r2SCAN predicts that hexagonal Ba₂Sr₃InAl₅ (P6̄m2) has an elastic constant (C11) of 56.5 GPa, an elastic constant (C12) of 9.9 GPa, an elastic constant (C13) of 22.0 GPa, an elastic constant (C33) of 64.7 GPa and an elastic constant (C44) of 12.1 GPa.
r2SCAN gives monoclinic Sc₆AgC₃ (P2₁/m) an elastic constant (C46) of -15.6 GPa.
r2SCAN gives orthorhombic TiCrB₂ (Amm2) an elastic constant (C11) of 615 GPa, an elastic constant (C12) of 133 GPa, an elastic constant (C13) of 76.0 GPa, an elastic constant (C22) of 489 GPa, an elastic constant (C23) of 140 GPa and an elastic constant (C33) of 559 GPa.
r2SCAN gives tetragonal Ti₂TaPt (P4₂/mmc) an elastic constant (C11) of 350 GPa, an elastic constant (C12) of 101 GPa, an elastic constant (C13) of 110 GPa, an elastic constant (C33) of 387 GPa, an elastic constant (C44) of 82.5 GPa and an elastic constant (C66) of 81.3 GPa.